* 4H-silicon carbide (P6_3mc), gallium–carbon complex (Ga_Si–C_i), 4H polytype, charge 0, spin 1/2, on the quasi-cubic site of Si, about Cs symmetry, nucleus: Si with 5 C at 1.84 to 1.98 Å, 1.97 Å from the atom with the most spin: DD-PBE0 on HSE06 geometries (remark: the isotropic part lacks core polarization) isotropic ²⁹Si hyperfine coupling a 28.9 MHz, axial ²⁹Si hyperfine coupling b (A∥ = a + 2b) 1.69 MHz
* diamond cubic Si (Fd-3m), Au on Si's site next to S on Si's site, charge 0, spin 1/2, about Cs symmetry, nucleus: Si with 3 Si at 2.32 to 2.36 Å and 1 Au at 2.38 Å, 2.38 Å from the atom with the most spin, mean of 2 alike: HSE06 (remark: the isotropic part lacks core polarization) isotropic ²⁹Si hyperfine coupling a -117 MHz, axial ²⁹Si hyperfine coupling b (A∥ = a + 2b) -21.8 MHz